First-principles data

## (110)-oriented cubic InP surface in F-43m, 22.9 Å thick film
GGA-PBEsol results
nearest-neighbor distance averaged over all atoms: 2.532 Å
film thickness measured between the outermost atomic centers: 21.25 Å
minimum nearest-neighbour distance: 2.507 Å